Computed values

optB88-vdW//rev-vdW-DF2 predicts that the reaction Al(CH3CH(CH2)CH3)2Cl* → Al(CH3CH(CH2)CH3)2* + Cl* on Al/Ru-terminated RuAl(110) (remark: this method puts whole depositions too far uphill) has a Δ_rE for separately adsorbed species of 0.20 eV.

RPBE//rev-vdW-DF2 predicts that CH3CH2OH* dissociation to CH3CH2O* + H* on CO/Ir(111) with 7.8 CO species/nm² (in-plane cell area 1.03 nm²) (remark: not checked against measurements; the layer rearranges into a higher form than its reference, and a lower one may exist) has a Δ_rE for separately adsorbed species of 0.44 eV.

rev-vdW-DF2 predicts that CH3C* → CH3* + C* on Rh(100) (remark: not checked against measurements) has a Δ_rE for separately adsorbed species of 0.13 eV.

RPBE//r²SCAN+rVV10 gives the reaction CH3* + H* → CH4(g) (recombinative desorption) at facing atoms of two dimer rows (Ge-CH3 and Ge-H) on otherwise clean germanium (001)-(2×1) surface (A = 2.56 nm² per surface cell) (remark: not checked against measurements) a ΔE to the non-interacting products (reaction energy) of -0.13 eV, a ΔE_r to the adsorbed product state, prior to desorption of -0.03 eV and an E_des of the gaseous product of -0.10 eV.